DFT results

clean TiN(100), C atom (in CH3; bonded to 3 H, and to Ti of the surface) of the adsorbed product of the step AlMe2Cl → AlMeCl* + Me*, θ = 0.86 nm⁻² by PBEsol ΔSCF on r2SCAN+rVV10 geometries (remark: not checked against measurements; the program warned about the relaxation's electronic state; the product may have lower forms) -> vacuum-referenced C 1s BE shift (adsorbate-free substrate's work function added) from the vapor-phase Me2AlCl value for C with bonds to 3 H and Al -4.17 eV
InAl3P4 (P-43m), vanadium (V, which isn't a vacancy) on In's site, an ordered alloy, with the pure elements as reservoirs by rev-vdW-DF2 with HSE06 band edges (remark: not checked against measurements) -> E_form (E_F at midgap) 0.73 eV, stable charge state q at midgap E_F 0.00 e
amorphous mixed oxide of indium, gallium and zinc in the atomic proportions 2:1:3, Zn atom (neighbours O at 1.87, 1.94, 1.97 and 2.03 Å; nearest metal Zn at 2.77 Å; 3.44 Å from the defect) at an O vacancy (charge +2; the missing O was bonded to 1 In and 3 Zn; nearest metals Zn at 1.9 Å, Zn at 2.1 Å, In at 2.5 Å, Zn at 2.6 Å and Zn at 3.1 Å) by DFT-r2SCAN (remark: not checked against measurements; a learned potential made the glass; without the cell's charged background, about 0.2 eV higher per unit of positive charge; with the core hole its sign may differ) -> Zn 1s BE shift (initial state only) vs. mean Zn BE of the defect-free film -0.30 eV, initial-state Zn 1s core-level shift (CLS) from the same atom's binding energy in the pristine structure -0.59 eV
clean Cu(100), ordered monolayer of the phosphonic acid C12H24F3O3P (R-PO(OH)2 → RPO3H* + ½ H2, R = 12,12,12-trifluorododecyl), 3.16 molecules per square nanometre, with 1 in the computational cell by rev-vdW-DF2 (remark: this kind of calculation missed its lab check; such tilts were far too large) -> tail tilt angle θ from the surface normal 55 deg
Cd-doped wurtzite ZnO with Cd on 25% of cation sites, single-domain (0001) epitaxial film, 0% biaxial strain, alloy modeled by one Zn36Cd12O48 SQS by DFT-PBEsol (remark: the same calculation in r2SCAN+rVV10 missed its lab check; the gap is narrow, which makes responses unsure) -> effective thin-film piezoelectric coefficient d33,f (substrate-clamped, along the surface normal) 7.46 pm/V
bixbyite indium(III) oxide, (N_{O} + Zn_{In}) complex, charge +2, spin 1, on the In site with 6 O at a mean 2.19 Å, about C1 symmetry, nucleus: In with 5 O at 2.10 to 2.17 Å, 3.35 Å from the atom with the most spin by PBEsol on HSE06 geometries (remark: the isotropic part lacks core polarization) -> ¹¹⁵In isotropic hyperfine constant 33.7 MHz, anisotropic ¹¹⁵In hyperfine interaction constant b (A∥ = a + 2b) 3.62 MHz
the second transition state in the aqueous cleavage of the Si-O bond of SiF3-OSiH3 (a cluster model of SiO2) by HF2⁻, 2 further explicit waters, etchant at 1 mol/L, associative path; at this point: Si-F forms and H transfer by ωB97M-V/SMD//B3LYP-D4 -> Si-O WBO (bond to leaving group) 0.64, IAO atomic charge at the Si centre 2.00 e, net atomic charge of the leaving O from IAO population analysis -1.04 e, Si-F Wiberg bond order (forming bond) 0.19
3C-gallium(III) phosphide, (Si_{Ga} + v_{Ga}) complex, charge 0, spin 1, about Cs symmetry, nucleus: Ga with 4 P at 2.35 to 2.38 Å, 2.35 Å from the atom with the most spin, mean of 2 alike by PBEsol on HSE06 geometries -> local spin population from Voronoi analysis 0.014 electrons
reaction Hf(MeCp)2(CH3)* → Hf(MeCp)2* + CH3* on Si-terminated HfSi(210) (axes b < c < a) by optB88-vdW//rev-vdW-DF2 (remark: the same calculation in rev-vdW-DF2 missed its lab check) -> E_a from the adsorbed reactant 0.99 eV
Si vacancy with 4 added H atoms near the Si3N4/Si(001) interface, 3.8 Å deep in Si, measured from interface 1 by DFT-HSE06 (remark: one site in one model; this method missed its lab check) -> isotropic hyperfine coupling constant A_iso of the 29Si nucleus with the most spin density, charge state +1 -263.6 MHz
O₂Si≡Si• centre near the SiO2/Si(111) interface, 1.4 Å into the amorphous SiO2 from interface 1, total charge 0, reaction: Si-H → bare Si + H in a nearby bond by DFT-r2SCAN (remark: one path at one site in one model; the end is hardly a minimum; the products have a lower arrangement; the same calculation in HSE06 missed its lab check) -> activation energy for the reverse reaction, E_a,r 0.02 eV, reaction energy ΔE_r (E_FS − E_IS) 3.31 eV
amorphous In-Ga-Zn oxide (In:Ga:Zn = 1:3:2), Ga atom (bonded to 5 O; 3.57 Å from the defect) at an O vacancy (charge +2; the missing O was bonded to 3 Ga and 1 Zn; nearest metals Ga at 2.1 Å, Ga at 2.3 Å, Ga at 2.3 Å, Zn at 2.4 Å and Ga at 3.0 Å) by LAK on r2SCAN geometries (remark: such values missed their lab check; a learned potential made the glass) -> ⁷¹Ga quadrupole coupling constant (C_Q) -5.3 MHz
clean Ta(110), O atom (in CH2O; bonded to C, and to 2 Ta of the surface) of the adsorbed product of the step OMe* → H2C=O* + H* (earlier: OMe is adsorbed alone), θ = 0.81 nm⁻² by r2SCAN+rVV10 (remark: the product may have lower forms) -> O–C bond length 1.48 angstrom, minimum O–Ta bond distance to the substrate 2.08 angstrom, d_max(O–Ta_surf) 2.16 angstrom, height along the surface normal, measured from the adsorbate-free slab's topmost heavy atom 1.5 angstrom
the aqueous oxidation of the Ge-Ge bond of Ge(OH)2F-GeH3 (a cluster model of germanium) by H2O2, 3 further explicit waters, etchant at 1 mol/L, multistep oxidation by r2SCAN-D4/SMD//B3LYP-D4 (remark: this method missed its lab check; in ωB97M-V/SMD it lies below a neighboring minimum, so is no barrier from that side) -> free energy of TS1 (Ge–O formation with H transfer) relative to the isolated reactants at 25 °C 29.6 kJ/mol
unpassivated, adsorbate-free Ge(001) surface, 2×1, reaction GeH3C4H9(g) → GeH2C4H9* + H* (dissociative adsorption) at neighbouring atoms of two dimers in one row (bare Ge and bare Ge), surface cell area 2.56 nm² by HSE06-D3(BJ)//r2SCAN+rVV10 (remark: not checked against measurements) -> E_ads before reaction (negative = bound) -0.87 eV
La on Si's site near the interface of SiO2 on the polar faces of 4H-SiC, 3.0 Å into the amorphous SiO2 from interface 2, the C face, (000-1), of 4H-SiC against SiO2, at a site bonded to 1 C + 3 O by HISS (remark: one site in one model; includes a wider rearrangement of the stack; not converged with the cell's size; the same calculation in HSE06 missed its lab check) -> thermodynamic transition level ε(+1/-1) relative to the 4H-SiC valence band maximum 2.36 eV
amorphous mixed oxide of indium, gallium and zinc in the atomic proportions 1:1:4, O atom (bonded to 1 In, 1 Ga and 1 Zn; 3.33 Å from the defect) at interstitial H (charge +1; as a hydroxyl; nearest metals Zn at 2.4 Å, Ga at 2.4 Å, Zn at 2.6 Å, In at 2.7 Å and Ga at 2.8 Å) by HSE06 on r2SCAN geometries (remark: such values missed their lab check; a learned potential made the glass; includes a lasting rearrangement of the glass) -> C_Q(¹⁷O) 2.86 MHz
initially bare HfN(100), after adsorbing 14.7 F per nm², removal of one surface atom as HfF4(g), 0.81 nm² cell by rev-vdW-DF2//r2SCAN+rVV10 (remark: not checked against measurements; a rebuilt layer, which a real surface needn't reach; an upper bound; r2SCAN+rVV10's magnetism here may be an artefact) -> lowest removal energy found among the sites, with any ligands supplied by the surface 2.75 eV
a-GaZnO (Ga:Zn = 1:5), Zn atom (with a share of the trapped electrons; neighbours O at 1.96, 1.99 and 2.07 Å; nearest metal Zn at 2.43 Å; 3.03 Å from the defect) at interstitial H (charge -1; as a hydroxyl; nearest metals Zn at 2.2 Å, Zn at 2.4 Å, Zn at 2.4 Å, Zn at 2.4 Å and Zn at 2.8 Å) by r2SCAN ΔSCF (remark: not checked against measurements; a learned potential made the glass; it may ionize in a larger cell; metals trap two of the electrons, and in HSE06 such forms are almost never as stable as charge +1; includes a lasting rearrangement of the glass; without the cell's charged background, about 0.2 eV higher per unit of positive charge) -> Zn 2p core-level binding energy shift relative to the Zn average in the defect-free film -0.63 eV
lone Ni atom adsorbed on W(110) with both in-plane lattice constants expanded by 3% by RPBE (remark: not checked against measurements) -> activation energy for adatom hopping along the easiest direction 0.426 eV
one adsorbed Fe atom on an Au(111) substrate by transition-state theory on r2SCAN+rVV10 (remark: this method missed its lab check on barriers; only a scale, as the barrier is under 3 kT) -> adatom hop rate per path along the easy diffusion direction at 250 °C 2.1e+11 s⁻¹, adatom hop rate per path along the easy diffusion direction at 400 °C 3.8e+11 s⁻¹
Ge diffusion along the (11-21)[1-100] symmetric tilt grain boundary in hcp Ru by DFT-PBEsol (remark: the same calculation in r2SCAN missed its lab check) -> E_m(Ge_Ru–V_Ru) along [1-100] 1.50 eV, E_m(Ge_Ru–V_Ru) along [11-2-6] 1.61 eV
monoclinic HfO2 (P21/c), C on O's site next to Sn on Hf's site, on the O site with 3 Hf neighbours at a mean 2.08 Å, net spin 1 μB at charge +3 and 0 μB at charge +2 by DFT-r2SCAN (remark: it has rearranged away from the named sites; one charge is never the lowest (negative U)) -> configuration-coordinate difference ΔQ between the q = +3 and q = +2 equilibrium geometries 2.49 amu^½ Å, maximum atomic displacement between charge states +3 and +2 0.26 angstrom
a-GaZnO (Ga:Zn = 1:2), Zn atom (bonded to 4 O at 1.87 to 2.16 Å), pristine, quenched model 4 by DFT-r2SCAN (remark: such values missed their lab check; a learned potential made the glass) -> ⁶⁷Zn quadrupole coupling constant (C_Q) 28.6 MHz, quadrupolar asymmetry 0.78
zinc-blende gallium(III) arsenide, (Ga_{As} + v_{As}) complex, charge -1, atom: Ga with 3 As at 2.39 to 2.40 Å, 2.9 Å from the defect by PBEsol ΔSCF on r2SCAN geometries (remark: such values missed their lab check, which had only other elements; one k-point can split like atoms by about 0.3 eV; less sure, as charge may have moved towards the hole) -> ΔE_B(Ga 2p) relative to the perfect crystal 0.26 eV
Cl-terminated Si0.5Ge0.5(100)-(2×1) (one Cl per dimer atom), one impact of a neutral 35 eV Ar atom, incident along the surface normal, impact point 0.1 Å from the centre of the widest gap among the topmost atoms, path 1.85 Å from Ge at 1.2 Å below the top and 0.23 Å from Ge at 2.5 Å below the top, substrate at 0 K, snapshot at maximum force on the projectile by RPBE on r2SCAN geometries (remark: not checked against measurements; one trajectory, not a mean) -> potential energy relative to the slab at rest and the projectile at infinity 24.86 eV
Mo((CH3)3CN)2Cl2 adsorbed on Mo(110) precovered with 3.4 C2H5 per nm², 1.75 nm² cell by r2SCAN+rVV10//rev-vdW-DF2 (remark: the same calculation in rev-vdW-DF2 missed its lab check on clean surfaces; it may split as it lands) -> E_ads (negative if bound) -4.51 eV
C (Fd-3m), Ge on C's site next to O on C's site, charge +1, spin 1/2, about Cs symmetry, nucleus: C with 4 C at 1.50 to 1.55 Å, 1.5 Å from the atom with the most spin by PBEsol on HSE06 geometries -> ¹³C isotropic hyperfine parameter a_iso -16.2 MHz, anisotropic ¹³C HFC A_aniso (A∥ = A_iso + 2A_aniso) -1.05 MHz, local spin population from Voronoi analysis 0.001 electrons
reaction tmm* → CH2C(CH)CH2* + H* on Al/Cu-terminated η2-CuAl(001) (axes b < c < a), tmm: trimethylenemethane by r2SCAN+rVV10//rev-vdW-DF2 (remark: the same calculation in rev-vdW-DF2 missed its lab check) -> E_a from the adsorbed reactant 1.88 eV
reaction CH3C(O)CHC(CH2)O* → CH3C(O)CHCCH2* + O* on Si-terminated IrSi(011) (axes b < a < c) precovered with 15.3 Si per nm², 1.57 nm² surface supercell by harmonic transition-state theory on RPBE//rev-vdW-DF2 (remark: the surface itself rearranges; the barrier may be too high, as the path starts above the reactants' lowest state; the layer is metastable) -> log10 of the reverse rate constant in s⁻¹ at 300 °C, per site at unit coverages -5.5
amorphous Al2SiO5, reaction Si-O + HCl → Si-Cl + H-O of one molecule with one Si-O bond, at one 1.61 Å bond picked as typical, with the attacked Si bonded to 4 O, and the leaving O to 2 Si at an angle of 144° to the bond by r2SCAN+rVV10 (remark: a learned potential made the glass; other bonds change too; includes a lasting rearrangement of the glass) -> ZPE correction to the energy of the reactant complex (relative to the isolated molecule and pristine glass) 0.07 eV, zero-point energy correction to the reaction energy (relative to the free gas and the empty glass) 0.16 eV
interstitial O in amorphous Ga-Zn oxide (Ga:Zn = 2:1) by HSE06 (relaxed in HSE06) (remark: a learned potential made the glass; not checked against measurements; it may sooner change its charge at most sites; a lower hop is often missed) -> standard deviation over sites of the lowest single-hop barrier (charge 0, the O-O bond passes to another pair of O) 0.24 eV